DFT-PBE run on PtIrFe₂ (P4/mmm, tetragonal) finished: enthalpy of formation = -0.18 eV/atom
DFT-r2SCAN run on Re₃B (Pnma, orthorhombic) finished: theoretical density = 19.07 g/cm³, formation energy ΔEcp relative to the most competing phases = 19 meV atom⁻¹, cohesive energy per atom = 7.41 eV/atom, N(EF) = 0.56 per eV per atom [lab value: Re3B (Cmcm): density = 19.4 g/cm³]
r2SCAN+rVV10 run on CaRbBrCl₂ (P4mm, tetragonal) finished: magnetic moment per atom = 0.00 Bohr magnetons per atom
an optimally tuned hybrid (PBE-based) run on PtHgF₆ (R3̄, rhombohedral) finished: tuned SR EXX fraction = 36.3 %, quadratic spread of the Wannier function used to tune the functional = 3.36 Å²
DFT-PBE run on SnCoLi (F4̄3m, cubic) finished: magnetic moment per atom = 0.00 Bohr magnetons per atom
DFT-r2SCAN run on MgNiO₄H₂ (Pm, monoclinic), non-spin-polarized finished: enthalpy of formation = -1.45 eV/atom
DFT-PBE run on CaRuF5 (C2/c) finished: magnetic moment per atom = 0.14 Bohr magnetons per atom
r2SCAN+U run on V₂MnBaK₂O₈ (P3̄m1, trigonal) finished: theoretical density = 4.00 g/cm³, formation energy ΔEcp relative to the most competing phases = -38 meV atom⁻¹
DFT-r2SCAN run on NiYC₂ (Cc, monoclinic) finished: bulk modulus B = 170 GPa
DFT-r2SCAN run on VCr₃MgS₈ (R3m, rhombohedral) finished: mean atomic volume = 18.8 Å³ per atom
DFT-r2SCAN run on NiTa₄Si (P4/mcc, tetragonal) finished: calculated bandgap = 0.00 eV
DFT-r2SCAN run on Zn₅Cu₂Pt (I4/mmm, tetragonal) finished: enthalpy of formation = -0.26 eV/atom
r2SCAN+U+rVV10 run on K₃VO₄H (P2₁/m, monoclinic) (remark: the magnetic order is undecided) finished: maximum local moment m_max = 0.75 Bohr magnetons, μ0M = 0.09 T, energy gain of the FM state over the most stable alternative spin configuration = 0.0 meV per magnetic atom
DFT-r2SCAN run on BiAc₂O₃Br₃ (P2₁/m, monoclinic) finished: magnetic moment per atom = 0.00 Bohr magnetons per atom
r2SCAN+U run on RuMnO₄ (I4₁md, tetragonal) finished: theoretical density = 6.11 g/cm³
DFT-r2SCAN run on RhLaTe (P6₃mc, hexagonal) finished: calculated bandgap = 0.00 eV
DFT-HSE06 run on Lu₂RbOF₅ (I4̄m2, tetragonal) finished: calculated bandgap = 6.60 eV
DFT-r2SCAN run on Heusler InAu₂Sm finished: theoretical density = 12.61 g/cm³, N(EF) = 0.38 per eV per atom
DFT-PBE run on rock-salt TbTe finished: theoretical density = 8.06 g/cm³, N(EF) = 0.58 per eV per atom
DFT-r2SCAN run on Be₂Ta₆Sc₂C₉ (R3̄m, rhombohedral) finished: theoretical density = 10.64 g/cm³, formation energy ΔEcp relative to the most competing phases = 39 meV atom⁻¹, N(EF) = 0.19 per eV per atom
DFT-r2SCAN run on RuTlCs₂F₆ (Fm3̄m, cubic) finished: magnetic moment per atom = 0.10 Bohr magnetons per atom
r2SCAN+rVV10 run on Be₃CuNa₂P₃ (P6̄m2, hexagonal) finished: enthalpy of formation = -0.42 eV/atom
DFT-PBE run on K2Tl2Bi (Cmce) finished: mean atomic volume = 43.5 Å³ per atom
r2SCAN+U run on ZrURa₂O₆ (Fm3̄m, cubic) finished: enthalpy of formation = -3.49 eV/atom
DFT-HSE06 run on WTeS (R3m) finished: calculated bandgap = 0.69 eV
DFT-r2SCAN run on chalcopyrite GaLiTe₂ finished: mean atomic volume = 30.1 Å³ per atom
DFT-HSE06 run on CaMgRhH5 (P4/nmm) finished: calculated min. direct gap = 1.92 eV
DFT-PBE run on GaMgLi₂ (F4̄3m, cubic) finished: enthalpy of formation = -0.24 eV/atom
DFT-PBE run on Ti3V3Sb2 (R32) finished: enthalpy of formation = -0.26 eV/atom
DFT-PBE run on Sm₂O₂Se (P3̄m1, trigonal) finished: theoretical density = 7.24 g/cm³, formation energy ΔEcp relative to the most competing phases = -97 meV atom⁻¹
DFT-r2SCAN run on Ag₂Li₄Sb₄S₉ (C2/m, monoclinic) finished: magnetic moment per atom = 0.00 Bohr magnetons per atom
DFT-r2SCAN run on AuPdMn (I4mm, tetragonal) finished: formation energy ΔEcp relative to the most competing phases = 36 meV atom⁻¹, N(EF) = 0.31 per eV per atom